Calculations on a nearest-neighbor In$_{Hf}$–Nb$_{Hf}$ pair in monoclinic HfO$_2$ in P2$_1$/c (total magnetization (μB): 0 for q = 0, 1 for q = -1) with HISS (remark: this method missed its lab check) yield a transition level above valence band (0/-1) of 4.39 eV and a transition level below conduction band (0/-1) of 2.19 eV.
With r2SCAN ΔSCF, we obtain for a nearest-neighbor N$_{O}$–Sr$_{Zr}$ pair in monoclinic O$_2$Zr in P2$_1$/c (charge -1, on the O site with 3 Zr at 2.05 to 2.16 Å, atom: N with 1 O at 1.53 Å, 3 Zr at 2.08 to 2.53 Å and 1 Sr at 2.68 Å, part of the defect) (remark: such values missed their lab check) a core-level N 1s binding-energy shift (relative to N on O's site at charge -1) of 2.58 eV, an initial-state part of the N 1s shift (relative to N on O's site at charge -1) of 2.14 eV and a final-state (screening) part of the N 1s shift (relative to N on O's site at charge -1) of 0.44 eV.
Calculations on the CCHCHCHC* → CCHCHCC* + H* step on Al-terminated D0₂₃-ZrAl$_3$(110) with optB88-vdW//rev-vdW-DF2 (remark: the same calculation in rev-vdW-DF2 missed its lab check) yield an activation barrier from the adsorbed reactant of 1.05 eV.
With RPBE + harmonic transition-state theory on rescaled r2SCAN geometries and vibrations, we obtain for interstitial Cl diffusion in Nb in Im$\bar{3}$m (at 1 bar Cl$_2$, assuming a dilute solution and no compound formation) (remark: not checked against measurements) a log10 of the permeability in atoms/(m s) (100 °C) of -15.1, a log10 of the permeability in atoms/(m s) (400 °C) of -0.6 and a log10 of the permeability in atoms/(m s) (800 °C) of 6.2.
Calculations on iridium interstitial in amorphous Si$_2$N$_2$O (charge state +1, E$_F$ at midgap, averaged over the lowest-energy site of each cell) with PBEsol on r2SCAN geometries (remark: not checked against measurements; a learned potential made the glass; the guest binds to a flaw of the glass in some cells; this method may prefer other sites) yield a solution energy (against bulk Ir) of 3.81 eV and a solution energy (against a free Ir atom) of -4.56 eV.
With rev-vdW-DF2, we obtain for the reaction Rh(Me-amd)(CO)2(g) + 2 H2O(g) → Rh(s) + CH3NC(CH3)NCH2(g) + 2 CO2(g) + 5/2 H2(g) (Me-amd: N,N'-dimethylacetamidinate) (remark: this method missed its lab check, putting depositions too far uphill) an electronic reaction energy of 0.95 eV, a reaction free energy with each gas at 1 bar (200 °C) of -0.82 eV, a reaction free energy with each gas at 1 bar (300 °C) of -1.08 eV and a reaction free energy with each gas at 1 bar (400 °C) of -1.35 eV.
With optB88-vdW//rev-vdW-DF2, we obtain for the reaction Ir(MeCp)(chd)* → Ir(cyclo[C(CH2)CHCHCHCH])(chd)* + H* on Ir(111) precovered with 5.6 CO per nm² (1.61 nm² cell, chd: 1,3-cyclohexadiene) (remark: the same calculation in rev-vdW-DF2 missed its lab check on clean surfaces' barriers; any barrier to entering the layer is left out) an energy of the transition state relative to the gas-phase reactant of -0.39 eV.
With PBEsol, we obtain for anatase TiO2 with 2 Sc for Ti and 1 O vacancy in 24 formula units (lowest arrangement found, stress-free) (remark: the same calculation in r2SCAN+rVV10 missed its lab check; these methods wrongly put other TiO2 phases below rutile) an energy relative to the rutile phase of -67.5 meV per formula unit.
Calculations on a single Hf adatom at a B step (with a triangular microfacet) of Al(111) with r2SCAN+rVV10 (remark: this method missed its lab check on metal adatoms; one such structure, met by chance) yield an adsorption energy from the free atom, once it has entered or rearranged the surface of -6.688 eV.
Calculations on the gas-phase ligand-exchange reaction HfH$_2$(CH$_3$O)$_2$ + SiH$_4$ → HfH$_3$(CH$_3$O) + SiH$_3$OCH$_3$ with PW6B95-D3(BJ)//ωB97X-D3(BJ) (remark: not checked against measurements; the saddle lies below the separated products) yield an activation enthalpy at 298 K (from separated reactants, singlet path) of 53.3 kJ/mol.
Calculations on vacancy-assisted Mg migration in Nb-Al compound NbAl$_3$ in I4/mmm (substitutional on the Al site, paired with V_Al) with r2SCAN (remark: this method missed its lab check) yield an activation energy of diffusion at a fixed vacancy concentration of 1.22 eV.
With DD-PBE0 on HSE06 geometries, we obtain for a nearest-neighbor Mg$_{B}$–H$_{i}$ pair in hexagonal BN (defect charge +1, spin quantum number S = 1/2, quasi-C1 symmetry, lattice fixed at experiment) a net spin on all the B atoms of 0.02 electrons, a net spin on all the H atoms of 0.01 electrons, a net spin on all the Mg atoms of 0.00 electrons and a net spin on all the N atoms of 0.97 electrons.
With PBEsol + Landauer transport, we obtain for Ti at the (310)[001] Σ5 STGB of bcc W (occupying W lattice sites, 1.26 solutes per nm²) (remark: the same calculation in r2SCAN missed its lab check on pure metals' clean boundaries; the solute hardly binds there; the solute's site lies off the boundary plane; may not be converged) a specific resistance added to the clean boundary's of 0.060 fΩ m², a specific resistance of 1.09 fΩ m², a mean electron reflection probability of 51.0 % and a Landauer conductance per area of 0.4668 ×10¹⁵ S/m².
With PBEsol on HSE06 geometries, we obtain for La on Al's site next to interstitial O in α-Al2O3 in R-3c (charge -1, spin 1/2, about C1 symmetry, nucleus: Al with 7 O at 1.84 to 2.12 Å, 1.85 Å from the atom with the most spin) (remark: this charge is never the stable one; the isotropic part lacks core polarization) an isotropic ²⁷Al hyperfine coupling a of -19.8 MHz and an axial ²⁷Al hyperfine coupling b (A∥ = a + 2b) of 1.30 MHz.
With HISS, we obtain for Ta$_{i}$ in β-N$_4$Si$_3$ (net spin moment: 0 μB for charge -1, 1 μB for charge -2, metastable defect configuration for charge -1) (remark: one charge is never the lowest (negative U); a lower electronic state was found; the same atoms are lower as another defect) a mass-weighted displacement ΔQ between the charge states (-1/-2) of 1.29 amu^½ Å and a largest displacement of an atom between the charge states (-1/-2) of 0.07 Å.
Calculations on an O atom (bonded to 1 In and 2 Ga at 1.86 to 2.13 Å) in In-Ga-O in the amorphous phase (In:Ga at. ratio 1:5) (pristine structure from quench run 3) with r2SCAN with semicore states (remark: such values missed their lab check; a learned potential made the glass) yield a quadrupole coupling C_Q of ¹⁷O of 5.88 MHz.
With r2SCAN, we obtain for interstitial Na at the Si core of the basal 90° Shockley partial in SiC in P63mc (4H polytype, Burgers vector 1/3⟨1-100⟩, line along ⟨11-20⟩, glide plane (0001), core structure: glide set, with the single-period reconstruction, one defect per 12.3 Å of line) a distance from Na to its nearest atom (in the bulk, charge +1) of 2.09 Å and a Löwdin charge of Na (in the bulk, charge +1) of 0.82 e.
Calculations on a regular As-As bond with added Cl near the interface of Al2O3 on As-terminated In0.5Ga0.5As(001) (1.2 Å into the In0.5Ga0.5As from interface 1, the upper As-terminated (001) face of In0.5Ga0.5As against Al2O3) with HISS (remark: one site in one model; shallow levels aren't counted; the passivant doesn't stay bonded at the defect; includes a wider rearrangement of the stack) yield a stable charge with the Fermi level at the VBM of In0.5Ga0.5As of 0.00 e and a stable charge with the Fermi level at the CBM of In0.5Ga0.5As of -1 e.
Calculations on a hydroxyl's O at an O vacancy holding two H (charge +2) in amorphous In-Ga oxide (In:Ga = 2:1) with r2SCAN ΔSCF (remark: a learned potential made the glass; some sites include a lasting rearrangement of the glass) yield a scatter (1σ) of the core-level O 1s binding-energy shift (over 8 sites) of 0.39 eV.
Calculations on Gd$_{Al}$ in Al$_7$BN$_8$ in Cm (chemically ordered alloy, 4b site, 4 N neighbors, mean bond length 1.90 Å) with r2SCAN with HSE06 band edges (remark: the carriers may be the host's own; the host's gap may be too narrow; 4f levels left out) yield a transition level above valence band (+2/0) of 0.77 eV, a transition level below conduction band (+2/0) of 4.32 eV, a transition level above valence band (0/-1) of 4.36 eV and a transition level below conduction band (0/-1) of 0.73 eV.
Calculations on vacancy-assisted Ga migration in tungsten silicide WSi$_2$ in I4/mmm (substitutional on the Si site, paired with V_Si) with PBEsol on r2SCAN geometries (remark: the same calculation in r2SCAN missed its lab check; may not be converged with the cell's size) yield an activation energy of diffusion at a fixed vacancy concentration of 0.82 eV.
With HSE06-D3(BJ)//r2SCAN+rVV10, we obtain for the etch step (*Ge)2(*GeH)Ge• + HF(g) → (*Ge)2(*GeH)GeF + H(g) (the dangling bond taking F from HF) on (2×1) Ge(100) with one hydrogen atom chemisorbed on each atom of the surface dimers (cell area 1.28 nm²) (remark: not checked against measurements) a reaction energy (from the separated reactants to the separated products) of 1.17 eV.
Calculations on a t-ZrO$_2$ (101) slab in vacuum (P42/nmc, 6 cation layers) (indexed on a 3.6 × 3.6 × 5.2 Å cell, with 2 H2O taken up on each face, doped with 2 La for Zr and 1 O vacancy per 45 Å² cell, dopants in the second cation layer) with LDA on r2SCAN+rVV10 geometries (remark: the same calculation in r2SCAN+rVV10 missed its lab check; includes a lasting rearrangement of the host) yield a segregation energy from the film's middle (negative if favorable) of -0.471 eV per La.
With LAK ΔSCF on r2SCAN geometries, we obtain for a Mo atom (bonded to 1 H at 1.84 Å and 10 Mo at 2.63 to 3.17 Å; bonded to the added H; 2.0 Å into the electrode from the electrode's outer plane) at interstitial H (3.3 Å into the electrode from the electrode's outer plane) in a stack of metal-insulator-metal stack (monoclinic HfO$_2$(010), Mo(110) electrodes, O excess of 5.6 atoms/nm²) (remark: atoms' shifts narrowly missed their lab check; one small model of the interface) a core-level Mo 3d binding-energy shift (relative to the same atom without the defect) of 0.01 eV.
Calculations on sodium on the zinc site at the undissociated basal-plane screw dislocation in zinc oxide ZnO in P6$_3$mc (Burgers vector 1/3⟨11-20⟩, line along ⟨11-20⟩, core structure: shuffle set, in the middle of a six-membered ring, one defect per 12.9 Å of line) with r2SCAN (remark: this method missed its lab check in Si) yield a binding energy to the dislocation (positive if they attract, Fermi level 0.01 eV above the valence band) of 0.59 eV and a binding energy to the dislocation (positive if they attract, Fermi level 1.19 eV above the valence band) of 0.59 eV.
With rev-vdW-DF2, we obtain for the band of the symmetric B-Cl stretch of Cl bonded to B (mixed with the motion of the slab's own bonds; Si-B stretch of B bonded to two Cl and Si; the lower in wavenumber of 2 such; one mode per cell) at the reacting site after the step BCl3(g) → BCl2* + Cl* (at two bonded surface atoms (bare Si and bare Si)) on otherwise H-covered Si(110) (1.3 nm² cell) (remark: the product may have lower forms; less sure, as it couples to atoms that were held) a harmonic wavenumber of 421 cm-1.
Calculations on single O$_2$ molecule + free-standing graphene with an N-substituted divacancy (4 rim atoms replaced by N) with rev-vdW-DF2 on r2SCAN+rVV10 geometries (remark: r2SCAN+rVV10 missed its lab check on the few such cases measured; the molecule can also react with the sheet) yield an adsorption energy (in its physisorption well, negative if bound) of -0.144 eV.
Calculations on substitutional Ir solute on the Ru site at a coherent (111) twin boundary in Ru in Fm$\bar{3}$m with r2SCAN (remark: not checked against measurements) yield a segregation energy (on the site nearest the fault plane, negative if bound) of 0.148 eV and a segregation energy (on the lowest site near the fault, negative if bound) of 0.005 eV.
With HSE06 on r2SCAN geometries, we obtain for a Zn atom (neighbours O at 1.90, 2.00, 2.05 and 2.16 Å; nearest metal Zn at 2.78 Å; 5.09 Å from the defect) at an O vacancy holding one H (charge 0; as H on metal; the missing O was bonded to 1 Ga and 3 Zn; nearest metals Ga at 2.0 Å, Zn at 2.0 Å, Zn at 2.3 Å, Zn at 2.4 Å and Ga at 3.6 Å) in Ga-Zn-O in the amorphous phase (Ga:Zn at. ratio 1:2) (remark: a learned potential made the glass; this form is never the stable one in HSE06) a net s spin on the atom (in its PAW sphere) of 0.002 electrons, a net p spin on the atom (in its PAW sphere) of 0.001 electrons and a net d spin on the atom (in its PAW sphere) of 0.000 electrons.
Calculations on HfO$_2$ (monoclinic, P21/c) with anion-site fractions of 1.56% N and 1.56% H (no external stress, supercell composition Hf$_{32}$O$_{62}$NH) with LDA yield a mean static permittivity (at fixed strain) of 17.4, a lowest principal static permittivity (at fixed strain) of 14.4, a middle principal static permittivity (at fixed strain) of 18.1 and a highest principal static permittivity (at fixed strain) of 19.6.
With optB86b-vdW, we obtain for an antiparallel CdI$_2$-type bilayer of PbBr$_2$ shearing from AbC AcB into AbC BaC stacking (stacking order: bottom → top, anions: uppercase) (remark: not checked against measurements) a lattice constant (fixed at the lone layer's) of 4.352 Å, a change in the electrostatic potential step (vacuum above minus below) of 45.7 mV, a switchable 2D polarization (half the magnitude of the change in the vertical dipole per area) of 0.202 pC/m, a 2D elastic constant C11 of one layer of 15.6 N/m and a 2D elastic constant C12 of one layer of 4.3 N/m.
Calculations on the reaction O-Y(C5H5)2* + H2O → O-Y(C5H5)(OH)* + CpH (co-reactant's ligand exchange; following O-H* + YCp3 → O-Y(C5H5)2* + CpH; the grafted Y is bonded to one O and one OH of the surface) on α-cristobalite SiO2(101) with 4.9 single silanols per nm² (1.63 nm² cell) with RPBE//r2SCAN+rVV10 (remark: not checked against measurements) yield a reaction energy (from the separated reactants to the separated products) of 0.18 eV, a reaction energy (from the separated reactants to the separated products, at the best site found) of -0.84 eV, a reaction energy (from the separated reactants to the adsorbed products, before desorption) of -0.08 eV and a desorption energy of the gaseous product of 0.26 eV.